First-principles data

When an O vacancy near the interface of Al2SiO5 on GaN(0001) (5.0 Å into the amorphous Al2SiO5 from interface 1, the Ga face, (0001), of GaN against Al2SiO5, total charge +1, reaction: H in the O vacancy → the vacancy + H on a nearby anion) is calculated with HSE06 (remark: one path at one site in one model; not checked against measurements), the forward barrier is 2.39 eV. We ran HSE06 on r2SCAN geometries on an O atom (bonded to 3 Zn at 1.88 to 1.91 Å) in amorphous 1:1:4 indium-gallium-zinc oxide (defect-free, quenched sample 2) (remark: such values missed their lab check; a learned potential made the glass) and found that its quadrupole coupling C_Q of ¹⁷O is 4.10 MHz. When single Bi atom on freestanding pristine monolayer 1H-MoSe₂ (where it lands, in a periodic sheet of 81 atoms) is calculated with HSE06+rVV10 on r2SCAN+rVV10 geometries, the highest filled level relative to the vacuum (on the atom's side) is -5.34 eV and the lowest empty level relative to the vacuum (on the atom's side) is -3.82 eV. We ran r2SCAN + Boltzmann transport with a constant mean free path on C15 CaPd₂ (r2SCAN structure) (remark: this method missed its lab check; the bands' parts of the mean Hall coefficient nearly cancel, so unequal scattering could change even its sign) and found that its apparent carrier density from the size of the mean Hall coefficient at 295 K is 6.18 ×10²² cm⁻³ and its Hall mobility at 295 K per nm of mean free path is 0.631 cm²/(V s). We ran HSE06 on r2SCAN geometries on an O atom (bonded to 2 In and 1 Ga; 1.86 Å from the defect) at interstitial H (charge -1; as a hydroxyl; nearest metals In at 2.4 Å, In at 2.5 Å, Ga at 2.9 Å, Ga at 2.9 Å and In at 3.1 Å) in amorphous 4:2:3 indium-gallium-zinc oxide (remark: such values missed their lab check; a learned potential made the glass; it may ionize in a larger cell; metals trap two of the electrons, and in HSE06 such forms are almost never as stable as charge +1; includes a lasting rearrangement of the glass) and found that its quadrupole coupling C_Q of ¹⁷O is 3.74 MHz. We ran HSE06 on S incorporated on the O sublattice (S_O) in cubic Sc₂O₃ (Ia-3, cubic) (with the pure elements as reservoirs) (remark: an unsure finite-size correction; not checked against measurements) and found that its formation energy with Fermi level at valence band top (charge +6) is -4.55 eV. We ran ωB97M-V//ωB97X-D3(BJ) on the gas-phase dissociative electron attachment e⁻ + AlF3(SMe2) → AlF3⁻ + Me2S (remark: not checked against measurements) and found that its thermochemical threshold energy at 0 K is 0.44 eV. We ran HSE06 on r2SCAN geometries on a Ga atom (neighbours O at 1.80, 1.84 and 1.84 Å; nearest metal Ga at 3.01 Å; 1.86 Å from the defect) with the most spin in its sphere at an O vacancy (charge +1; the missing O was bonded to 1 In and 2 Ga; nearest metals Ga at 1.8 Å, Ga at 1.9 Å, In at 2.7 Å, Zn at 3.4 Å and In at 3.5 Å) in amorphous 1:3:2 indium-gallium-zinc oxide (remark: not checked against measurements; a learned potential made the glass; this method's Ga and In couplings were 30 to 70% too small in two measured radicals; the isotropic part lacks core polarization; this form is never the stable one in HSE06) and found that its isotropic ⁶⁹Ga hyperfine coupling is 824 MHz, its principal ⁶⁹Ga hyperfine value (smallest in size) is 771 MHz, its principal ⁶⁹Ga hyperfine value (middle in size) is 772 MHz and its principal ⁶⁹Ga hyperfine value (largest in size) is 930 MHz.